Simulation summary

formula; system; functional; remark; result
bare TiN(100) slab; "reaction Ru(tmm)(CO)3 → Ru(tmm)(CO)2* + CO* (Ru(tmm)(CO)3 = tricarbonyl(trimethylenemethane)ruthenium) at a full inhibitor layer of butanoic acid (bound by nPrCOOH → C4H7O2* + ½ H2; 5.6 per nm²), less one molecule per cell,, 1.78 nm² surface unit cell, gas-phase pressure of 10 Pa"; transition-state theory on r2SCAN+rVV10; "not checked against measurements; a higher saddle may lie on the way; from a constrained structure, not a true saddle; with estimated vibrations"; log10 of the reactive sticking coefficient at 250 °C -26.3
OH-terminated α-cristobalite SiO2(101) (single silanols, 4.9 OH/nm²); reaction O-H* + MoCl5 → O-MoCl4* + HCl, 1.63 nm² surface unit cell, gas-phase pressure of 10 Pa; transition-state theory on optB88-vdW//r2SCAN+rVV10; "r2SCAN+rVV10 missed its lab check on sticking probabilities; a lower path may exist; a proton moves first, over the path's highest saddle"; log10 of the reactive sticking coefficient at 250 °C -1.6
clean (0001) facet of Ru; "reaction [C4H9S]* + TiBr4 → Br* + [C4H9S]TiBr3 at a full inhibitor layer of butanethiol (bound by BuSH → C4H9S* + ½ H2; 5.7 per nm²), less one molecule per cell,, 1.57 nm² surface unit cell, gas-phase pressure of 10 Pa"; transition-state theory on optB88-vdW//r2SCAN+rVV10; "not checked against measurements; from a constrained structure, not a true saddle; the products lie above the transition state; the top may be a constrained point on the way into the layer; with estimated vibrations"; log10 of the reactive sticking coefficient at 400 °C -4.9